DFT-r2SCAN predicts that a free-standing 1.26 nm diameter [100] nanowire of WSi2 (I4/mmm) (30 atoms per repeat, as W10Si20, in a competing spin state with moments of up to 0.14 μB that sum to 0.19 μB) has a ΔE per 30-atom cell with respect to the non-spin-polarized state of 0.00 eV.

HSE06-D3//r²SCAN+rVV10 predicts that hexafluorobutadiene adsorbed on Si(100)-(2×1), with one OH and one H on each dimer, and every OH on the same side of the row (coverage 0.85 per nm², reacted: split into C4F5 (on Si) and F (on Si), 1 C-F bond opened) (remark: not checked against measurements; other products may be lower) has an E_ads for reactive adsorption from the gas phase (negative if exothermic) of -2.68 eV.

PBE0-D3(BJ)/SMD//B3LYP-D4 gives Si-Si bond oxidation in an aqueous medium with HO2⁻ as the oxidant (silicon represented by a SiF3-SiH3 cluster) (stepwise oxidative pathway, 1 M etchant, 3 added explicit waters) (remark: this method missed its lab check; the change with temperature is unreliable) a log10 of the per-bond transition state theory rate in s⁻¹ at 80 °C in 1 M etchant of 3.3.

r²SCAN+rVV10 predicts that one Co atom on a substrate-free 1T-SnS2 single layer with an isolated S vacancy in the upper atomic plane of S (remark: not checked against measurements; from below, a trap on the path costs more to leave) has an out-of-plane diffusion barrier across the sheet from the top side, from the landing site of 1.20 eV and an E_b(bottom→top) through the sheet, referenced to the landing site of 2.05 eV.

HSE06 on r²SCAN geometries gives an O atom (bonded to 1 In, 1 Ga and 2 Zn; to 1 In, 1 Ga and 1 Zn without the defect; 2.56 Å from the defect) at an O vacancy (charge +2; the missing O was bonded to 1 In and 3 Zn; nearest metals Zn at 2.0 Å, Zn at 2.1 Å, In at 2.3 Å, Zn at 2.6 Å and In at 3.2 Å) in amorphous InGaZnO4 (a-InGaZnO4) (remark: such values missed their lab check; a learned potential made the glass) a ¹⁷O NMR quadrupolar coupling parameter C_Q of 2.75 MHz.

DFT-HSE06 predicts that a Sb substitutional on C in zinc-blende SiC (q = +1) has a d_Sb–Si (4 nearest Si) of 2.29 Å and a force constant k of the Sb–Si stretch (4 nearest Si atoms) of 18.9 eV/Å².

rev-vdW-DF2 predicts that pseudomorphic Fe on graphene (remark: the same calculation in r2SCAN+rVV10 missed its lab check on wetting) has a film growth energy per atom for ML 1 with unstrained bulk metal as the reference (negative sign = wetting) of 1.61 eV, a layer-resolved formation energy per atom, ML 2, relative to unstrained bulk metal of 0.09 eV, a layer-resolved formation energy per atom, ML 3, relative to unstrained bulk metal of 0.17 eV, an energy per unit area to cover the bare substrate with one monolayer taken from the bulk metal of 4.91 J/m2 and an adsorption energy per atom of the first monolayer, free-atom reference (positive = exothermic) of 3.42 eV.

RPBE//rev-vdW-DF2 gives Al(CH3)3Br adsorbed on Mo(321) (remark: the same calculation in rev-vdW-DF2 missed its lab check; some starts fell apart, so it may be short-lived) a formation energy w.r.t. Al(s) + HBr(g) + CH4(g) + H2(g) of -0.02 eV.

r²SCAN+rVV10 gives a free-standing (011) film of 8 cation layers cut from polar orthorhombic (Pca21) Hf0.5Zr0.5O2 (polar axis c, Hf and Zr in alternate planes, with 1 HF taken up on each face per 37 Å² cell) (remark: not checked against measurements; it may have no barrier to the lower form; only metastable) an avg. bond length (cation layer no. 7 from the +P surface) of 2.126 Å and an avg. bond length (cation layer no. 8 from the +P surface) of 2.085 Å.

PBE0-D3(BJ)/SMD//B3LYP-D4 predicts that Ge–O bond cleavage in Ge(OH)F2-OGe(OH)3 (a cluster model of GeO2) by HF together with H3O⁺ in aqueous solution (extra explicit H2O: 3, etchant: 1 mol/L, preassociated, mechanism: associative) (remark: this method missed its lab check; in ωB97M-V/SMD it lies below a neighboring minimum, so is no barrier from that side) has a ΔG at 25 °C from the separated reactants to the first transition state (Ge–F bond formation with hydrogen transfer) of 25.7 kJ/mol and a Gibbs free energy change at 25 °C from the isolated reactants to the third transition state (transfer of hydrogen) of -10.5 kJ/mol.

transition-state theory on PBEsol predicts that a single Cu adatom on a (1×1) Ni bilayer on Cu(111) (remark: not checked against measurements; the added element's arrangement is assumed; only a scale, as the barrier is under 3 kT) has a Γ_hop per path in the easiest direction at 25 °C of 1.3e+11 s⁻¹, a Γ_hop per path in the easiest direction at 100 °C of 2.3e+11 s⁻¹, a Γ_hop per path in the easiest direction at 250 °C of 4.3e+11 s⁻¹ and a Γ_hop per path in the easiest direction at 400 °C of 6.1e+11 s⁻¹.

HSE06 on r²SCAN geometries predicts that an O vacancy holding one H (charge 0; as H on metal; the missing O was bonded to 1 In, 1 Ga and 2 Zn; nearest metals Zn at 1.9 Å, Ga at 2.0 Å, In at 2.1 Å, Zn at 2.3 Å and Zn at 3.4 Å) in amorphous InGaZnO_x (In/Ga/Zn molar ratio 1/1/2) (remark: not checked against measurements; a learned potential made the glass; it may ionize in a larger cell; this form is never the stable one in HSE06) has an rms width of the whole ESR spectrum from In, Ga and H hyperfine coupling of 266.4 mT, an rms EPR linewidth ΔB_rms (whole pattern, In, Ga and H hyperfine structure, top-contributing nucleus left out) of 12.6 mT and a fractional spin participation ratio in a supercell of approximately 160 atoms of 0.053.

optB88-vdW//r²SCAN+rVV10 predicts that the reaction HfCl4 → HfCl3* + Cl* at a full inhibitor layer of thiophene (bound by thiophene → C4H4S*; 2.5 per nm²), less one molecule per cell, on clean Ru(0001) (1.57 nm² supercell) (remark: not checked against measurements; an unconfirmed saddle) has an apparent barrier (transition state vs. separated reactants) of -1.87 eV and an increase in TS energy caused by the inhibitor, relative to the uninhibited surface, each at its best site of 0.37 eV.

HSE06 at r²SCAN's lattice gives an As substitutional on Si paired with a C substitutional on O in quartz (SiO2) (No. 154) (C1 geometry, q = 0) a length of the defect's C-O bond of 1.348 Å.

DFT-HSE06 predicts that the Al self-interstitial in α-Al2O3 (No. 167) (charge -2, spin 1/2, about C3 symmetry, nucleus: O with 3 Al at 1.75 to 1.80 Å, 2.96 Å from the atom with the most spin, mean of 3 alike) (remark: the state is in doubt; the sign means little, as η is near 1) has a ¹⁷O NQCC of -3.51 MHz and an asymmetry parameter η of 0.90.

rev-vdW-DF2 predicts that Rh(CH2CHCH)(CO)2 adsorbed on Al/Rh-terminated RhAl(110) (remark: this method missed its lab check) has a formation energy w.r.t. Rh(s) + CH4(g) + H2O(g) + H2(g) of 5.26 eV.